Computed values

MACE-MPA-0 (machine-learned potential) run on copper platinum sulfide (CuPtS2) in P-3m1 finished: elastic stiffness c11 = 76.81 GPa, elastic stiffness c12 = 109.6 GPa, elastic stiffness c13 = 79.66 GPa, elastic stiffness c33 = 123.9 GPa, elastic stiffness c44 = -14.38 GPa
SevenNet-l3i5 (machine-learned potential) run on Mo3NbN4 in Pm-3m finished: elastic stiffness c11 = 540.9 GPa, elastic stiffness c12 = 217.6 GPa, elastic stiffness c44 = -40.58 GPa
SevenNet-0 (machine-learned potential) run on Au3Pd2Cu2Al2 intermetallic in P3m1 finished: elastic stiffness c11 = 172.0 GPa, elastic stiffness c12 = 150.9 GPa, elastic stiffness c13 = 115.9 GPa, elastic stiffness c33 = 170.0 GPa, elastic stiffness c44 = -28.11 GPa
SevenNet-l3i5 (machine-learned potential) run on CsP4F13 in I-4 finished: elastic stiffness c11 = 5.82 GPa, elastic stiffness c12 = 8.79 GPa, elastic stiffness c13 = 6.61 GPa, elastic stiffness c33 = 19.71 GPa, elastic stiffness c44 = 4.48 GPa
DFT (PBE) run on fcc Ta (remark: doubtful: the cell is unstable against strain in DFT) finished: elastic stiffness c11 = 110.4 GPa, elastic stiffness c12 = 228.8 GPa, elastic stiffness c44 = 62.21 GPa
DFT (PBE) run on Bi2O2S in I4/mmm (remark: doubtful: the cell is unstable against strain in DFT) finished: elastic stiffness c11 = 158.1 GPa, elastic stiffness c12 = 70.65 GPa, elastic stiffness c13 = 39.34 GPa, elastic stiffness c33 = 132.1 GPa, elastic stiffness c44 = -7.79 GPa
PET-OMAD-S (machine-learned potential) run on HgPbSSe in P3m1 finished: elastic stiffness c11 = 48.08 GPa, elastic stiffness c12 = 33.82 GPa, elastic stiffness c13 = 36.10 GPa, elastic stiffness c33 = 55.18 GPa, elastic stiffness c44 = -17.20 GPa
MACE-MPA-0 (machine-learned potential) run on YB5C in P4mm finished: elastic stiffness c11 = 375.7 GPa, elastic stiffness c12 = 66.28 GPa, elastic stiffness c13 = 32.60 GPa, elastic stiffness c33 = 312.9 GPa, elastic stiffness c44 = -14.03 GPa
DFT (PBEsol) run on tin sulfide (SnS) in Fm-3m, on the lattice of GeS finished: elastic stiffness c11 = 344.2 GPa, elastic stiffness c12 = 34.33 GPa, elastic stiffness c44 = -17.78 GPa
PET-OMat-S (machine-learned potential) run on iron gallium phosphide (Fe3GaP) in Pm-3m finished: elastic stiffness c11 = 243.4 GPa, elastic stiffness c12 = -1.47 GPa, elastic stiffness c44 = -10.27 GPa
PBEsol+D3 run on lithium aluminum oxide (LiAlO2) in R-3m (remark: doubtful: the cell is unstable against strain in DFT) finished: elastic stiffness c11 = 291.5 GPa, elastic stiffness c12 = 65.02 GPa, elastic stiffness c13 = 23.16 GPa, elastic stiffness c33 = 420.8 GPa, elastic stiffness c44 = -56.91 GPa
DFT (PBEsol) run on lithium oxide (Li2O) in Pn-3m (remark: doubtful: the cell is unstable against strain in DFT) finished: elastic stiffness c11 = 49.32 GPa, elastic stiffness c12 = 54.38 GPa, elastic stiffness c44 = 33.77 GPa
r2SCAN meta-GGA run on rock-salt VO in Fm-3m (remark: not the ground state; doubtful: the cell is unstable against strain in DFT) finished: elastic stiffness c11 = 566.1 GPa, elastic stiffness c12 = 110.3 GPa, elastic stiffness c44 = -98.86 GPa
SevenNet-l3i5 (machine-learned potential) run on strontium manganese cobalt oxide (Sr2MnCoO6) in P4/mmm finished: elastic stiffness c11 = 218.4 GPa, elastic stiffness c12 = 74.62 GPa, elastic stiffness c13 = 94.50 GPa, elastic stiffness c33 = 194.5 GPa, elastic stiffness c44 = 71.66 GPa
PET-OMat-S (machine-learned potential) run on Ta3GeSn2 in P3m1 finished: elastic stiffness c11 = 125.7 GPa, elastic stiffness c12 = 91.02 GPa, elastic stiffness c13 = 36.64 GPa, elastic stiffness c33 = 47.56 GPa, elastic stiffness c44 = -27.68 GPa
r2SCAN meta-GGA run on lanthanum aluminum oxide (LaAlO3) in P3m1 (remark: doubtful: the cell is unstable against strain in DFT) finished: elastic stiffness c11 = 158.9 GPa, elastic stiffness c12 = 134.4 GPa, elastic stiffness c13 = 58.16 GPa, elastic stiffness c33 = 73.63 GPa, elastic stiffness c44 = 31.03 GPa
PBE+D3(BJ) run on GaAl2BN4 in P-6m2 (remark: doubtful: the cell is unstable against strain in DFT) finished: elastic stiffness c11 = 317.4 GPa, elastic stiffness c12 = 368.5 GPa, elastic stiffness c13 = 17.82 GPa, elastic stiffness c33 = 29.95 GPa, elastic stiffness c44 = 15.44 GPa
DFT (PBE) run on hafnium tin oxide (HfSnO4) in P-4m2 (remark: doubtful: the cell is unstable against strain in DFT) finished: elastic stiffness c11 = 284.0 GPa, elastic stiffness c12 = 228.5 GPa, elastic stiffness c13 = 63.07 GPa, elastic stiffness c33 = 220.4 GPa, elastic stiffness c44 = -229.0 GPa
PET-OMat-S (machine-learned potential) run on rock-salt FeO finished: elastic stiffness c11 = 121.1 GPa, elastic stiffness c12 = 149.2 GPa, elastic stiffness c44 = 49.54 GPa; vs lab value: C11 = 217 GPa (cubic, single crystal, nonstoichiometric wüstite, zero-pressure value of linear fit below 4.7 GPa, GHz ultrasonic interferometry), C12 = 121 GPa (wüstite, single crystal), C44 = 46 GPa (wüstite, single crystal)
PBE+D3 run on PbGeCS in P3m1 finished: elastic stiffness c11 = 186.4 GPa, elastic stiffness c12 = 43.79 GPa, elastic stiffness c13 = 8.43 GPa, elastic stiffness c33 = 32.01 GPa, elastic stiffness c44 = -10.05 GPa
LDA+U run on sodium oxide (Na2O) in Pn-3m, on the lattice of Ag2O finished: elastic stiffness c11 = 51.85 GPa, elastic stiffness c12 = 74.91 GPa, elastic stiffness c44 = 6.94 GPa
MACE-MPA-0 (machine-learned potential) run on cerium silver phosphide (CeAg2P2) in P4/nmm finished: elastic stiffness c11 = 64.69 GPa, elastic stiffness c12 = 71.55 GPa, elastic stiffness c13 = 67.62 GPa, elastic stiffness c33 = 107.7 GPa, elastic stiffness c44 = -12.57 GPa
DFT (PBEsol) run on tantalum carbide (Ta2C) in Fd-3m (remark: doubtful: the cell is unstable against strain in DFT) finished: elastic stiffness c11 = 201.9 GPa, elastic stiffness c12 = 284.9 GPa, elastic stiffness c44 = 41.02 GPa
PET-OMat-S (machine-learned potential) run on HgZn2In intermetallic in F-43m finished: elastic stiffness c11 = 33.51 GPa, elastic stiffness c12 = 46.07 GPa, elastic stiffness c44 = -4.49 GPa
MACE-MPA-0 (machine-learned potential) run on Ru2PdPtSi2 in P-6m2 finished: elastic stiffness c11 = 263.4 GPa, elastic stiffness c12 = 375.6 GPa, elastic stiffness c13 = 190.8 GPa, elastic stiffness c33 = 369.8 GPa, elastic stiffness c44 = 79.85 GPa
DFT (PBEsol) run on lead cadmium telluride (PbCdTe2) in P3m1 finished: elastic stiffness c11 = 37.97 GPa, elastic stiffness c12 = 24.16 GPa, elastic stiffness c13 = 25.25 GPa, elastic stiffness c33 = 52.08 GPa, elastic stiffness c44 = -16.81 GPa
DFT (PBE) run on RbI in P63/mmc, at 1 GPa, started as wurtzite finished: elastic stiffness c11 = 14.50 GPa, elastic stiffness c12 = 16.23 GPa, elastic stiffness c13 = 3.64 GPa, elastic stiffness c33 = 31.47 GPa, elastic stiffness c44 = 1.93 GPa
PET-OMat-S (machine-learned potential) run on Cu3In4 intermetallic in I4/mmm finished: elastic stiffness c11 = 79.29 GPa, elastic stiffness c12 = 67.17 GPa, elastic stiffness c13 = 33.15 GPa, elastic stiffness c33 = 83.65 GPa, elastic stiffness c44 = -38.21 GPa
PET-OMAD-S (machine-learned potential) run on CdSiPSb in R3m finished: elastic stiffness c11 = 28.97 GPa, elastic stiffness c12 = 74.88 GPa, elastic stiffness c13 = 47.08 GPa, elastic stiffness c33 = 104.2 GPa, elastic stiffness c44 = 16.53 GPa
DFT (PBE) run on zirconium sulfide (ZrS2) in Fm-3m finished: elastic stiffness c11 = 209.7 GPa, elastic stiffness c12 = 51.04 GPa, elastic stiffness c44 = -4.04 GPa
PET-OMat-S (machine-learned potential) run on strontium cadmium phosphide (SrCdP) in P-6m2 finished: elastic stiffness c11 = 58.66 GPa, elastic stiffness c12 = 58.74 GPa, elastic stiffness c13 = 17.33 GPa, elastic stiffness c33 = 65.85 GPa, elastic stiffness c44 = 25.61 GPa
DFT (PBE) run on scandium aluminum arsenide (ScAlAs2) in P3m1, on the lattice of GaAlAs2 finished: elastic stiffness c11 = 99.51 GPa, elastic stiffness c12 = 78.48 GPa, elastic stiffness c13 = 80.27 GPa, elastic stiffness c33 = 104.9 GPa, elastic stiffness c44 = -10.38 GPa